| Formula | Symmetry | Case | Method | Theoretical energy band gap [eV] |
|---|---|---|---|---|
| Ti2NbAl3 | P-3m1 | (11-20) surface, t_film = 9.0 Å | r²SCAN | 0.00 |